DFT results

Task: estimate the DFT (r2SCAN) result for O-vacancy defect near the interface of an amorphous HfO2 film on amorphous InGaZnO4 (d = 3.3 Å from interface 2 into a-HfO2, local coordination 4 × Hf, E_F = E_V (a-InGaZnO4), μ ref. O2 molecule) (remark: one site in one model; a lower structure may be missing; not checked against measurements).
Answer: formation energy (charge +2) -0.31 eV

Q: What does optB88-vdW//r2SCAN+rVV10 give for the reaction OH* + EtSH → SEt* + H2O (EtSH = ethanethiol) on amorphous HfO2 with 6.7 OH per nm² (1.19 nm² cell) (remark: r2SCAN+rVV10 missed its lab check on barriers; an approximate top, which may be no true saddle; one patch of a glass that a learned potential made)?
A: The activation barrier (from the adsorbed state) is 0.48 eV and the transition-state energy (relative to the separated reactants) is -0.51 eV.

Q: What does DFT (r2SCAN) give for an H atom (neighbours In at 1.90 Å (which has 6 O), In at 2.01 Å (5 O); nearest O at 2.45 and 2.62 Å) at interstitial H (charge -1; as H on metal; nearest metals In at 1.9 Å, In at 2.0 Å, Zn at 3.1 Å, Zn at 3.2 Å and In at 3.3 Å) in a-In–Ga–Zn–O with cation ratio In:Ga:Zn = 2:1:2 (remark: such values missed their lab check, which had only other elements; a learned potential made the glass; the structure isn't a minimum in HSE06; usually not the lowest form at this charge)?
A: The quadrupole coupling C_Q of ²H is 0.036 MHz and the field-gradient asymmetry η is 0.70.

Q: What does ωB97X-D3(BJ) give for the gas-phase reaction NH3 + cyclo[OSiH2OSiH2] → NH2SiH2OSiH2OH (second reactant: a molecular model of a siloxane ring of two Si; surface modeled: silica)?
A: The Hirshfeld charge on the Si at the reaction site in the product is 0.46 e.